First-principles data

We ran one-shot HSE06 on r2SCAN+rVV10 orbitals and geometries on a free-standing (010) film of 6 cation layers cut from antipolar orthorhombic (Pbca) Hf0.5Zr0.5O2 (indexed on a 10.0 × 5.2 × 5.1 Å cell, Hf and Zr in alternate planes, with 2 × (O replaced by NH) on each face per 51 Å² cell) (remark: this method missed its lab check; sensitive to the arrangement of H; the k-mesh can miss a band edge) and found that its ionisation energy (from the bulk band edge, face with the higher vacuum level) is 8.64 eV and its ionisation energy (from the bulk band edge, face with the lower vacuum level) is 8.49 eV.